DFT results

GGA-PBEsol run on rhombohedral CuHfMn3Zn [R3m] finished: lowest zone-centre optic mode frequency (negative when imaginary) = 114.0 1/cm
PET-OMat-S (machine-learned potential) run on trigonal AsB4P2Sb [P3m1] finished: lowest zone-centre optic mode frequency (negative when imaginary) = 89.44 1/cm
HSE run on hexagonal AlRu7 [P-6m2] finished: theoretical bandgap = 0.00 eV
vdW-DF3-opt2 run on rhombohedral Bi4CdSb4Se [R3m], same cell size and shape as CdIn4Sb4Se finished: near-Fermi-level density of states (DOS, window half-width ≈ 0.2 eV) = 0.522 states/eV per atom